rVV10 run on orthorhombic Hf1 Mg1 N1 Sn1 (Cmcm), keeping the HfSnZnN lattice finished: density of states within about 0.2 eV of the Fermi level = 0.293 states/eV per atom
optPBE-vdW run on trigonal In3 Rh2 (P-3m1) finished: density of states within about 0.2 eV of the Fermi level = 0.640 states/eV per atom
r2SCAN+rVV10 run on trigonal S1 Se1 Sn2 Te2 (P3m1) finished: density of states within about 0.2 eV of the Fermi level = 0.523 states/eV per atom
MS2 run on tetragonal Rh1 W5 (P4/mmm), keeping the Cr5Rh lattice finished: density of states within about 0.2 eV of the Fermi level = 0.749 states/eV per atom
LDA run on hexagonal Ca2 Cu1 P2 Pd1 (P-6m2), (0001) biaxial strain, ε = +2% finished: density of states within about 0.2 eV of the Fermi level = 0.339 states/eV per atom, energy relative to the unstrained cell = 11.74 meV/atom, mean in-plane stress, positive in tension = 4.880 GPa
LDA run on tetragonal Rh1 Ru1 Ti4 (P4/mmm) finished: density of states within about 0.2 eV of the Fermi level = 0.783 states/eV per atom
LDA run on TaW4Ru4 (I4/mmm) finished: density of states within about 0.2 eV of the Fermi level = 1.005 states/eV per atom
r²SCAN run on YV2Co2 (I4/mmm) finished: density of states within about 0.2 eV of the Fermi level = 0.685 states/eV per atom
vdW-DF2 run on In4BP5 (R3m) finished: density of states within about 0.2 eV of the Fermi level = 0.040 states/eV per atom
PBEsol run on hexagonal Ga1 Mg2 Ru1 (P63/mmc) finished: density of states within about 0.2 eV of the Fermi level = 0.512 states/eV per atom
HSE06 run on orthorhombic Ni1 Si1 (Pmmn), shear strain of +3.38% between the [001] and [010] directions finished: density of states within about 0.2 eV of the Fermi level = 0.187 states/eV per atom, mean Fermi velocity = 8.334 10⁵ m/s
PBEsol run on tetragonal Ag4 Al1 Cu3 (I4/mmm), uniaxially strained by +3.6% along [001], zero transverse strain finished: density of states within about 0.2 eV of the Fermi level = 0.290 states/eV per atom, energy relative to the unstrained cell = 8.242 meV/atom, uniaxial stress, positive in tension = 4.974 GPa
LDA (VWN) run on cubic Pd1 Pt1 Si2 (Fm-3m) finished: density of states within about 0.2 eV of the Fermi level = 0.316 states/eV per atom, mean Fermi velocity = 9.272 10⁵ m/s
LDA run on bcc Fe (Im-3m), -2.4% uniaxial strain along [111], other dimensions held finished: density of states within about 0.2 eV of the Fermi level = 0.985 states/eV per atom, mean Fermi velocity = 4.311 10⁵ m/s, spin polarisation near the Fermi level = 33.15 %, largest spin moment on one atom = 1.981 μB, magnetocrystalline anisotropy (positive for an easy axis) = -0.013 meV/atom, magnetocrystalline anisotropy per volume (positive for an easy axis) = -0.199 MJ/m³; vs expt.: unstrained Fe (bcc, Im-3m): magnetic anisotropy constant = 0.0481 MJ/m³ (298 K); unstrained Fe (α, Im-3m): ordered moment = 2.175 μB (for Fe, 300 K, spin moment)
LDA run on tetragonal Cu2 Dy1 Si2 (I4/mmm) (remark: doubtful: the cells may be in different spin or electronic states, so their differences needn't come from the stated change) finished: density of states within about 0.2 eV of the Fermi level = 3.336 states/eV per atom, spin polarisation near the Fermi level = -92.24 %
rSCAN run on CrB-type ScSi (Cmcm), (100) biaxial strain, ε = +2% finished: density of states within about 0.2 eV of the Fermi level = 0.514 states/eV per atom, mean Fermi velocity = 4.472 10⁵ m/s
MS2 run on SrPd2SnP (I4mm), +2.4% biaxial strain in the (001) plane, other dimensions held finished: density of states within about 0.2 eV of the Fermi level = 0.440 states/eV per atom
r²SCAN run on Ta7V (Pmmm), -1.6% biaxial strain in the (100) plane finished: density of states within about 0.2 eV of the Fermi level = 1.342 states/eV per atom, energy relative to the unstrained cell = 7.016 meV/atom, mean in-plane stress, positive in tension = -4.033 GPa
SG4 run on cubic K1 O3 Os1 (Pm-3m) finished: density of states within about 0.2 eV of the Fermi level = 0.594 states/eV per atom, shear modulus (Hill average) = 110.5 GPa, Young's modulus (Hill average) = 282.9 GPa, elastic constant C11 = 411.4 GPa, elastic constant C12 = 116.8 GPa, elastic constant C44 = 90.97 GPa
MS1 run on NbIr2Al (Fm-3m) finished: density of states within about 0.2 eV of the Fermi level = 1.333 states/eV per atom, mean Fermi velocity = 2.427 10⁵ m/s
LDA run on monoclinic Al1 Mo4 W1 (C2/m) finished: density of states within about 0.2 eV of the Fermi level = 0.574 states/eV per atom
HSE06 run on hexagonal Hf3 Pd2 Sn3 (P-62m) finished: density of states within about 0.2 eV of the Fermi level = 0.381 states/eV per atom
HSE06 run on monoclinic Pd3 Rh1 (C2/m) finished: density of states within about 0.2 eV of the Fermi level = 1.141 states/eV per atom, mean Fermi velocity = 3.155 10⁵ m/s
rev-vdW-DF2 run on trigonal Bi1 Ga1 Se2 Te1 (P3m1) finished: density of states within about 0.2 eV of the Fermi level = 0.098 states/eV per atom